{"compound": "rutile TiO2", "space_group": "P42/mnm", "method": "DD-RSH-CAM", "calculated energy band gap [eV]": 4.05, "experiment": "band gap 3.0 eV (rutile)"}
{"compound": "antiperovskite La3AlC", "method": "r2SCAN meta-GGA", "net magnetization [Bohr magnetons per atom]": 0.00}
{"compound": "CsBOS", "space_group": "Cmc21", "method": "r²SCAN+rVV10", "E_form [eV/atom]": -1.77}
{"compound": "Cs3AuI2", "space_group": "I4/mmm", "method": "G0W0 with spin-orbit coupling", "calculated energy band gap [eV]": 5.06}